vdW-DF3-opt1 run on AgLaZnIn2 (space group I4mm) finished: formation energy = -0.4 eV per atom
HSE12s run on AuAs3O8 (space group C2/m) finished: volume = 15 Å³ per atom
r2SCAN meta-GGA run on ordered Sn0.5Ge0.5O2 (space group P21212) finished: volume = 10 Å³ per atom
PET-OMat-S (machine-learned potential) run on Y3InN (space group Pm-3m), +2.25% biaxial strain in the (001) plane, other dimensions held finished: lowest optical phonon at the zone centre (negative if imaginary) = 98.68 cm⁻¹
PET-OMAD-S (machine-learned potential) run on TiGa3N4 (space group Pm-3m) finished: bulk modulus = 243 GPa
PET-MAD-S 1.6 (machine-learned potential) run on HgNi (space group Pm-3m), ε_biax = -0.75% in the (001) plane finished: energy relative to the unstrained cell = 0.123 meV/atom, mean in-plane stress, positive in tension = -0.142 GPa
DFT (PBEsol) run on Y2HfZrN2O4 (space group C2), in the La2HfZrN2O4 lattice (remark: without LO-TO splitting) finished: highest zone-center phonon frequency = 764 cm⁻¹
r2SCAN meta-GGA run on Nb8Mn (space group I4/mmm) finished: density of states within about 0.2 eV of the Fermi level = 1.144 states/eV per atom
PET-OMat-S (machine-learned potential) run on Y4Au3Li (space group P4/mmm), ε_biax = +2.4% in the (001) plane (remark: without LO-TO splitting) finished: highest zone-center phonon frequency = 319 cm⁻¹
DFT (PBEsol) run on rock-salt GaTe (space group Fm-3m), +4.5% shear strain between [001] and [110] finished: density of states within about 0.2 eV of the Fermi level = 0.400 states/eV per atom, mean Fermi velocity = 11.31 10⁵ m/s, energy relative to the unstrained cell = 2.711 meV/atom, shear stress = 0.939 GPa
r²SCAN+D3(BJ) run on ZrSn3S6Te2 (space group P3m1) (remark: without LO-TO splitting) finished: highest zone-center phonon frequency = 341 cm⁻¹
mBEEF run on HfZr2TiN4 (space group Pmm2) finished: density of states within about 0.2 eV of the Fermi level = 0.362 states/eV per atom
TM run on cobalt monoboride (space group Cmcm) finished: density of states within about 0.2 eV of the Fermi level = 0.347 states/eV per atom, mean Fermi velocity = 3.140 10⁵ m/s
DFT (PBEsol) run on MgZnGa4O8 (space group F-43m) finished: shear modulus (Hill average) = 79.43 GPa, Young's modulus (Hill average) = 207.9 GPa, highest zone-centre vibration of the computed cell = 681.4 cm⁻¹, energy of mixing from ZnGa2O4 and MgGa2O4 in the Fd-3m structure = -1.654 meV/atom, Poisson's ratio (Hill average) = 0.309, longitudinal speed of sound in a polycrystal = 7.133 km/s
r2SCAN meta-GGA run on Sr3CuAg2As3 (space group R32), at 2 GPa finished: density of states within about 0.2 eV of the Fermi level = 0.131 states/eV per atom
r2SCAN meta-GGA run on InCdSb (space group P63mc) finished: density = 6.935 g/cm³, mean distance to the nearest neighbour = 2.996 Å, lattice constant a = 4.309 Å, lattice constant c = 10.39 Å, mean distance from the Cd site to its 6 nearest neighbours = 3.052 Å
r2SCAN meta-GGA run on ordered Mg0.6Zn0.4O (space group I4/mmm) finished: formation energy = -2.4 eV per atom
HSE06+D3(BJ) run on tetragonal BiOBr (space group P4/nmm) finished: calculated band gap = 3.0 eV [observed: band gap = 2.7 eV (matlockite, indirect, approximate value)]
mBEEF run on CuAlCOCl4 (space group P-1) (remark: doubtful: the cell may not be fully relaxed) finished: calculated smallest direct gap = 4.172 eV
r2SCAN meta-GGA run on NaRb2TlF6 (space group R-3), ε_biax = -2.25% in the (0001) plane finished: volume = 17 Å³ per atom
AM05 run on Cs2MgH4 (space group I4/mmm), under uniaxial strain of -0.8% in the [100] direction (remark: without LO-TO splitting) finished: highest zone-center phonon frequency = 987 cm⁻¹
PET-OMAD-S+D3(BJ) (machine-learned potential) run on Mg2Zn3STe4 (space group R3m) finished: volume = 27 Å³ per atom
DFT (PBEsol) run on Ti3Ni3GeSi2 (space group P-62m) (remark: without LO-TO splitting) finished: highest zone-center phonon frequency = 425 cm⁻¹
r2SCAN meta-GGA run on Sc5YN6 (space group Pmmm) finished: transverse speed of sound in a polycrystal = 5.849 km/s, elastic Debye temperature = 838.6 K
r2SCAN meta-GGA run on MgPdGa (space group P-6m2) finished: resistivity times mean free path, ρλ (in the basal plane) = 10.22 10⁻¹⁶ Ω m², resistivity times mean free path, ρλ (along c) = 20.01 10⁻¹⁶ Ω m²
AM05 run on wurtzite BeS (space group P63mc), at 3 GPa finished: volume = 14 Å³ per atom
DFT (PBEsol) run on RaPbSe2 (space group R-3m) finished: elastic constant C33 = 64.00 GPa, elastic constant C44 = 36.10 GPa, Poisson's ratio (Hill average) = 0.287, longitudinal speed of sound in a polycrystal = 3.165 km/s, transverse speed of sound in a polycrystal = 1.731 km/s, elastic Debye temperature = 178.8 K
WC run on Ca3Hf3Sb2P4 (space group P-1) finished: density of states within about 0.4 eV of the Fermi level = 0.228 states/eV per atom
HISS+SOC run on Rb2Li4PSb (space group Pmm2) finished: lowest optical phonon at the zone centre (negative if imaginary) = 38.37 cm⁻¹
r2SCAN meta-GGA run on ScTiN (space group P-6m2) finished: formation energy = -1.3 eV per atom
HSE06 hybrid DFT run on K2AuF (space group R-3m) finished: bulk modulus = 18 GPa
B3LYP run on KRbRuO2Cl4 (space group I-4m2) finished: calculated band gap = 3.4 eV